Computed values

- AsGa₂InP₂ (space group I4̄m2, #119), at 0.5 GPa: vdW-DF3-opt2 theoretical band gap 0.61 eV